DFT results

## ordered Ba0.75Sr0.25ClF in No. 99
DFT (r2SCAN) results
mean Bader atomic volume of barium: 24.0 Å3
mean Bader atomic volume of strontium: 17.9 Å3
mean Bader atomic volume of chlorine: 31.0 Å3
mean Bader atomic volume of fluorine: 14.1 Å3

## In2 O8 Sn1 Te1 in No. 65
DFT (r2SCAN) results
V/N: 12.4 Å^3/atom